Calculated properties

hexagonal close-packed Rh, (0001) slab, 4.3 Å thick film by WC (remark: doubtful: it includes the strain energy of another functional's geometry) -> γ_surf 2.30 J/m^2
NbReSi (P-62m), (10-10) surface, 17.9 Å film by GGA-PBEsol (remark: doubtful: it includes the strain energy of another functional's geometry) -> γ_surf 2.84 J/m^2
C54-TiSi₂, (001) slab, 10.6 Å thick film by PET-OMAD-S (machine-learned potential) -> γ_surf 2.05 J/m^2
monoclinic AlNO₄ (P2₁), (100) slab, 7.8 Å thick film by LDA (remark: doubtful: it includes the strain energy of another functional's geometry) -> γ_surf -0.47 J/m^2